1. adsorbed CH3OH → adsorbed CH3O + adsorbed H on Ir(111) bearing 2.5 Me-amd ligands per nm², 1.61 nm² cell, Me-amd: N,N'-dimethylacetamidinate: rev-vdW-DF2 (remark: this method missed its lab check on clean surfaces' barriers; it binds differently on the clean surface; the clean surface's cell may differ in width) difference in gas-referenced transition-state energy between the covered and clean surfaces (covered − clean) -0.02 eV
2. dissociation of adsorbed HCOOH into COOH* and H* on Ru(0001) bearing 1.3 hexafluoroacetylacetonate per nm², 1.59 nm² cell, hfac: hexafluoroacetylacetonate: RPBE//rev-vdW-DF2 (remark: the clean surface's cell may differ in width) difference in gas-referenced transition-state energy between the covered and clean surfaces (covered − clean) 0.00 eV
3. CH3CH(CH3)OH* → CH3C(CH3)OH* + H* on Mo(110) already carrying 1.7 × 10¹⁴ C6H6/cm², 1.75 nm² of surface per periodic cell: rev-vdW-DF2 (remark: this method missed its lab check on clean surfaces' barriers; the clean surface's cell may differ in width) difference in gas-referenced transition-state energy between the covered and clean surfaces (covered − clean) 0.25 eV
4. H2O2(ads) → 2 OH(ads) on Rh(111) with 11.9 preadsorbed O atoms per nm², 1.01 nm² of surface per periodic cell: rev-vdW-DF2 (remark: this method missed its lab check on clean surfaces' barriers; the clean surface's value is doubtful) difference in gas-referenced transition-state energy between the covered and clean surfaces (covered − clean) 0.37 eV